{"formula": "gaseous niobium pentafluoride (NbF5)", "case": "Nb atom (bonded to 5 F), isolated molecule", "xc": "r2SCAN ΔSCF on r2SCAN+rVV10 geometries", "remark": "its lab check passed, but lacked some of these elements; its calibration, in a metal, may not carry over; less sure for a transition metal in a compound", "Nb 3d5/2 core ionization energy (vacuum-level reference, calibrated using one measured peak) [eV]": 217.11}
{"formula": "α-cristobalite SiO2(101) (4.9 single silanols/nm²)", "case": "ordered monolayer of the silanetriol C8H20O3Si (O-H* + R-Si(OH)3 → O-Si(OH)2R* + H2O, R = octyl)", "xc": "r2SCAN+rVV10 on rev-vdW-DF2 geometries", "remark": "this kind of calculation missed its lab check; the silanes aren't cross-linked", "more stable of the coverages 2.45 and 4.9 by energy per molecule [molecules/nm²]": 2.45}
{"formula": "diamond-cubic germanium", "sg": "Fd-3m, no. 227", "case": "nearest-neighbor F_i–C_Ge pair, at the measured lattice, charge +1, atom: F with 2 Ge at 1.88 to 1.94 Å, part of the defect", "xc": "HSE06 ΔSCF on r2SCAN geometries", "remark": "such values missed their lab check, which had only other elements; one k-point can split like atoms by about 0.3 eV", "F 1s BE shift referenced to the F_i defect with charge -1 [eV]": 4.02}
{"formula": "chlorine substituting for oxygen in amorphous indium gallium zinc oxide (In:Ga:Zn = 1:2:1)", "xc": "HISS", "remark": "a learned potential made the glass; not checked against measurements; some of its traps are shallow in r2SCAN, and may ionise in a larger cell", "transition energy E(+1/-1), standard deviation over sites [eV]": 0.39}
{"formula": "amorphous-phase Al2O3", "case": "reaction Al-O + NH3 → Al-NH2 + H-O of one molecule with one Al-O bond, at one 1.88 Å bond picked for a low transition state, with the attacked Al bonded to 5 O, and the leaving O to 3 Al at angles of 94° and 131° to the bond", "xc": "r2SCAN+rVV10", "remark": "not checked against measurements; a learned potential made the glass; other bonds change too; the search is unsure in glasses with a metal", "insertion energy of the intact molecule from the gas phase to a site beside the bond in the empty glass [eV]": -0.84}
{"formula": "Si(100)-(2×1), with one H on each dimer atom", "case": "etch step H2O2(g) → H2O (near the surface, with no covalent bond to it) + O (on a further Si and a further Si), with the surface's Si-Si parted (the first reaction of H2O2 near the Si-Ge back bond of (*Ge)2(*GeH)SiH; Ge in place of three of the site's Si neighbours), 1.18 nm² cell", "xc": "r2SCAN+rVV10", "remark": "this method missed its lab check on barriers; another bond may react more easily", "E(TS) − E(adsorbed state) [eV]": 0.73, "transition state energy with respect to the separated reactants [eV]": 0.43, "reverse activation energy [eV]": 5.35, "highest overall barrier between any state and a later state on the energy profile [eV]": 0.73}
{"formula": "amorphous InGaZnO4 of low density (5.53 g/cm³)", "case": "H atom (neighbours Zn at 1.69 Å (which has 2 O), Zn at 1.71 Å (3 O); nearest O at 2.82 and 3.01 Å) at an O vacancy holding two H (charge 0; as two H on metals; the missing O was bonded to 1 Ga and 2 Zn; nearest metals Zn at 1.7 Å, Ga at 2.2 Å, Zn at 2.6 Å, Zn at 3.3 Å and Ga at 3.7 Å)", "xc": "HSE06 on r2SCAN geometries", "remark": "such values missed their lab check, which had only other elements; a learned potential made the glass; includes a lasting rearrangement of the glass", "electric quadrupole coupling constant C_Q of the ²H nucleus [MHz]": 0.056, "quadrupolar asymmetry parameter ηQ": 0.48}
{"formula": "gold (Au)", "sg": "Fm-3m, no. 225", "case": "in shear on (001) along [110], other stresses relaxed", "xc": "r2SCAN meta-GGA", "normal strain εn across the shear plane at γ = 1.4% [%]": 0.0, "normal strain εn across the shear plane at γ = 3.5% [%]": 0.3, "normal strain εn across the shear plane at γ = 7% [%]": 1.8}
{"formula": "Zr(OH) + O channel of gas-phase ZrO(OH) dissociation", "xc": "CCSD(T)//ωB97X-D3(BJ)", "remark": "not checked against measurements", "bond cleavage energy at 0 K [eV]": 7.65}
{"formula": "AlH adsorbed on the Al/Co termination of CoAl(110)", "xc": "RPBE//rev-vdW-DF2", "remark": "the same calculation in rev-vdW-DF2 missed its lab check", "reaction energy for formation from Al(s) and H2(g) [eV]": -0.86}
{"formula": "pristine W(110)", "case": "reaction Hf(MeCp)2Me(OMe) → C14H19HfO* + H* (by C-H scission; Hf(MeCp)2Me(OMe) = methoxo(methyl)bis(methylcyclopentadienyl)hafnium) at a full inhibitor layer of trimethoxy(propyl)silane (bound by Si(nPr)(OMe)3 → SiC5H13O2* + CH2O* + ½ H2; 2.0 per nm²), 1.48 nm² cell", "xc": "optB88-vdW//r2SCAN+rVV10", "remark": "not checked against measurements; the reference layer relaxed to a lower form", "ETS relative to the separated reactants [eV]": 0.74, "surface reaction barrier starting from the adsorbed state [eV]": 2.13, "ETS(inhibited) − ETS(uninhibited), each at its best site [eV]": 2.98}
{"formula": "Ru(acac)2(CO) adsorbed on Ru/Si-terminated CsCl-type RuSi(110)", "case": "acac: acetylacetonate", "xc": "optB88-vdW//rev-vdW-DF2", "remark": "the same calculation in rev-vdW-DF2 missed its lab check", "energy of formation from Ru(s), CH4(g), H2O(g) and H2(g) [eV]": 10.45}
{"formula": "tetragonal (P42/nmc) HfO2 with Ti on 6.25% of the cation sites", "case": "clamped to the polar phase's (111) plane at +1% biaxial strain, in its own lowest orientation, one quasi-random Hf30Ti2O64 cell", "xc": "DFT (PBEsol)", "remark": "the same calculation in r2SCAN+rVV10 missed its lab check; the tetragonal cell is distorted, and is tetragonal only on average", "ΔE relative to the polar Pca2_1 film [meV per formula unit]": 50.2}
{"formula": "amorphous indium gallium zinc oxide with an atomic ratio of In:Ga:Zn = 2:1:1", "case": "O atom (bonded to 3 In; 2.76 Å from the defect) at interstitial H (charge -1; as a hydroxyl; nearest metals In at 2.6 Å, Zn at 2.6 Å, In at 2.6 Å, In at 2.6 Å and Zn at 2.7 Å)", "xc": "r2SCAN meta-GGA", "remark": "not checked against measurements; a learned potential made the glass; it may ionize in a larger cell; metals trap two of the electrons, and in HSE06 such forms are almost never as stable as charge +1; without the cell's charged background, about 0.2 eV higher per unit of positive charge; with the core hole its sign may differ", "initial-state ΔBE(O 1s) vs. the O mean in the defect-free film [eV]": -0.57, "change in the atom's initial-state O 1s binding energy on introducing the defect [eV]": 0.01}
{"formula": "SiHCl3 adsorbed on 4H-SiC(0001), with one OH on each top Si atom", "case": "coverage 1.02 per nm², intact", "xc": "RPBE-D3//r2SCAN+rVV10", "remark": "not checked against measurements; an idealized termination", "ΔE_ads (negative means binding) [eV]": -0.33}
{"formula": "SF6 adsorbed on hydroxylated monoclinic ZrO2(-111) with 4.5 × 10¹⁴ bridging OH per cm²", "case": "coverage 0.75 per nm², intact", "xc": "rev-vdW-DF2//r2SCAN+rVV10", "remark": "not checked against measurements", "ΔE_ads (negative means binding) [eV]": -0.28}
{"formula": "loss of one H atom from adsorbed SiH2I to the surface, forming SiHI* and H*, on Si-terminated TiSi2 (C54) (111)", "xc": "RPBE//rev-vdW-DF2", "remark": "not checked against measurements", "reaction energy with each species adsorbed separately [eV]": -0.15}
{"formula": "wurtzite Al0.75Sc0.25N with 2.08% Zn and 2.08% Si on the cation sublattice", "case": "stress-free, one quasi-random Al34Sc12SiZnN48 cell, single domain", "xc": "HSE06 hybrid DFT", "remark": "the same calculation in r2SCAN+rVV10 missed its lab check", "d33 [pm/V]": 13.7, "d31 [pm/V]": -5.1, "d15 [pm/V]": -2.7, "effective piezoelectric coefficient d33,f of a clamped film along c [pm/V]": 8.51}
{"formula": "o-Hf0.5Zr0.5O2 (Pca2₁, polar) with 1.56% of O sites vacant and uncompensated", "case": "stress-free, one quasi-random Hf16Zr16O63 cell", "xc": "r2SCAN+rVV10", "mass per unit volume [g/cm^3]": 8.264, "effective polar vibrational mode frequency [cm-1]": 312}
{"formula": "gaseous Fe(CO)4", "case": "name: tetracarbonyliron", "xc": "ωB97M-V without VV10//ωB97X-D3(BJ)", "remark": "not checked against measurements; a ground state's spin is unsure", "electronic contribution to the mean static polarizability [Å³]": 14.2}
{"formula": "Ru(0001) surface with a monolayer of hydrogen adsorbed at fcc hollow sites", "case": "C atom (bonded to 3 H and N; one of 8 alike) of intact adsorbed Zr(NMe2)4, coverage 0.99 per nm²", "xc": "RPBE ΔSCF on r2SCAN+rVV10 geometries", "remark": "not checked against measurements; partly dissociated, with a bond stretched by over 18%; a bond of the surface opens", "C 1s binding energy shift relative to C bonded to 3 H and N in gas-phase Zr(NMe2)4, with the work function of the adsorbate-free surface added [eV]": -0.76}
{"formula": "tungsten hemicarbide (W2C)", "sg": "P-31m, no. 162", "case": "tungsten vacancy diffusion, self-diffusion, rich limits set by the pure elements or spontaneous vacancies, ignoring other compounds", "xc": "PBEsol on r2SCAN geometries", "remark": "the same calculation in r2SCAN missed its lab check; diffusion in real samples may be far faster", "Ea for diffusion, equilibrium cv, W-rich [eV]": 4.62, "Ea for diffusion, equilibrium cv, C-rich [eV]": 4.52}
{"formula": "the reaction CH3C(CH2)NCHCNC* → CH3C(CH2)NCHC* + CN* on Ni-terminated δ-Ni2Si(100) (axes b < a < c)", "xc": "harmonic transition-state theory on r2SCAN+rVV10//rev-vdW-DF2", "remark": "the same calculation in rev-vdW-DF2 missed its lab check on barriers; the surface itself rearranges", "log10 of the reverse rate coefficient in s⁻¹ per surface site at 300 °C, for unit coverages of the reacting species": 0.9}
{"formula": "vapor-phase conversion of RuCl2(CO)3 and AlH3 into RuHCl(CO)3 and AlH2Cl by exchange of ligands", "xc": "ωB97X-D3(BJ)", "S(TS) − ΣS(isolated starting reactants) at 298 K and 1 bar for step 2 of 2 on the singlet path [J/(mol K)]": -168.6, "ΔE_ZPE (separated reactants → transition state of singlet step 2 of 2) [kJ mol⁻¹]": 13.7}